Within GW (G0W0@PBE), rhombohedral perovskite LaAlO3 is found to have a calculated electronic band gap of 5.8 eV. As measured, LaAlO3 (R-3c) has a band gap of 5.6 eV (perovskite).
Within DFT-r2SCAN, a 2D slab of GaTe (two monolayers stacked with a 180° twist, tellurium over hollow sites) is found to have a CBM depth below vacuum of 3.9 eV.
Within DFT-PBE, HfZrO4 in Pc is found to have an atomic volume of 12 A^3/atom.
InGaSb2 in P-4m2 (periodic 2/2 multilayer) was studied in DFT-PBE, where its atomic volume equals 33 A^3/atom.
Within DFT-PBE, NaCl-type SrS is found to have a ρ of 3.569 g/cm3, an average nearest-neighbor distance ⟨d_NN⟩ of 3.031 Å, an a of 6.062 Å and an avg. distance from S to its 6 NNs of 3.031 Å. As measured, SrS (Fm-3m) has a density of 3.643 g/cm³ and a = 6.02 Å (298 K).
ferroelectric LiNbO3 in R3c was studied in HSE06@PBE, where its calculated electronic band gap equals 5.5 eV. When it is measured, the optical gap is 3.78 eV.
Within MACE-MPA-0 (machine-learned potential), Hf4Pt2AlGa in Pmmm (periodic 1/1 multilayer) is found to have a ΔE_f of -0.7 eV per atom.
Within HSE06@PBE, a 2D slab of PbCl2 (two monolayers stacked with a 180° twist, chlorine above chlorine) is found to have a calculated electronic band gap of 4.0 eV.
GaAlAsP in P-4m2 (periodic 4/4 multilayer) was studied in GLLB-SC (remark: doubtful), where its conduction-band effective mass equals 0.34 m_e.
NaLiNb2O6 in R3 was studied in DFT (LDA), where its a equals 5.268 Å, its unit-cell edge length c equals 13.67 Å, its ρ equals 4.725 g/cm3, its average nearest-neighbor distance ⟨d_NN⟩ equals 1.949 Å and its avg. distance from Nb to its 6 NNs equals 1.981 Å.
wurtzite GaN in P63mc was studied in GW (G0W0@PBE), where its calculated electronic band gap equals 2.6 eV. As measured, GaN (P63mc) has a band gap of 3.3 eV (0 K, direct).
Within PBE+D3(BJ), a 2D slab of TaS2 (two monolayers stacked with a 180° twist, sulfur above tantalum) is found to have an a of 3.306 Å, an average nearest-neighbor distance ⟨d_NN⟩ of 2.469 Å, a thickness excluding van der Waals radii of 9.172 Å and a centre-to-centre interlayer spacing of 6.034 Å.
TaNbW2C2N2 in Pmm2 (periodic 3/3 multilayer) was studied in PET-OMAD-S (machine-learned potential), where its atomic volume equals 10 A^3/atom.
Within DFT-PBE, V2GaN in P63/mmc is found to have an a of 2.920 Å, a unit-cell edge length c of 12.75 Å, a ρ of 6.545 g/cm3, an average nearest-neighbor distance ⟨d_NN⟩ of 2.175 Å and an avg. distance from N to its 6 NNs of 1.998 Å. Experimentally, it has c = 12.93 Å (Cr2AlC type).
A 2D slab of Bi2SeTe2 (two monolayers in the same orientation, tellurium above bismuth) was studied in PBE+D3(BJ), where its a equals 4.262 Å, its average nearest-neighbor distance ⟨d_NN⟩ equals 3.047 Å, its thickness excluding van der Waals radii equals 17.54 Å and its centre-to-centre interlayer spacing equals 10.28 Å.
Within DFT (LDA), OsAsP in P2/m (periodic 1/1 multilayer) is found to have a conduction-band effective mass of 0.79 m_e.
Mn6AgZnCN in P4mm (1 + 1 superlattice) was studied in DFT-r2SCAN, where its D(E) averaged from about 0.4 eV below to about 0.4 eV above E_F equals 0.358 states/eV per atom, its spin polarization ratio near the Fermi energy equals -13.68 % and its highest spin magnetic moment among all atomic sites equals 3.109 Bohr magnetons.
In2GaAlAs2P2 in Cm (periodic 4/4 multilayer) was studied in DFT-PBEsol, where its ρ equals 4.647 g/cm3, its average nearest-neighbor distance ⟨d_NN⟩ equals 2.443 Å, its a equals 13.55 Å, its b lattice parameter equals 4.081 Å, its unit-cell edge length c equals 14.12 Å and its cell angle beta (conventional cell) equals 100.1 deg.
A 2D slab of NiBr2 (two monolayers in the same orientation, bromine above nickel) was studied in DFT-PBE, where its ionisation energy equals 5.9 eV.
SbAsS2I2 in P21/m (periodic 2/2 multilayer) was studied in PET-OMat-S+D3(BJ) (machine-learned potential), where its atomic volume equals 28 A^3/atom.
Within GFN1-xTB (tight binding), Mo2W2S4Se3Te in Pm (periodic 1/1 multilayer) (remark: doubtful: it relaxed to a cell whose proportions differ from the given one's by over 8%) is found to have a compression modulus of 60 GPa.
Within DFT (LDA), In2AlNSb2 in I-4m2 is found to have a ΔE_f of 0.0 eV per atom.
Within PET-OMat-S+D3(BJ) (machine-learned potential), InZnSiN3 in Cc is found to have a ΔE_f of -0.6 eV per atom.
A 2D slab of HfSTe was studied in PBE+D3(BJ), where its a equals 3.673 Å, its average nearest-neighbor distance ⟨d_NN⟩ equals 2.668 Å and its thickness excluding van der Waals radii equals 3.405 Å.